First-principles data

SevenNet-0 (machine-learned potential) run on BaLaBiZrO6 (space group R3) finished: single-crystal elastic constant C44 = 23.77 GPa, ν (Hill average) = 0.334, polycrystalline longitudinal sound velocity = 4.114 km s⁻¹, vt (polycrystal) = 2.054 km s⁻¹, Debye temperature from elastic constants = 265.1 K
MACE-MPA-0 (machine-learned potential) run on RbZn4P3 (space group R-3m) finished: single-crystal elastic constant C44 = 18.27 GPa, ν (Hill average) = 0.289, polycrystalline longitudinal sound velocity = 4.196 km s⁻¹, vt (polycrystal) = 2.287 km s⁻¹, Debye temperature from elastic constants = 273.7 K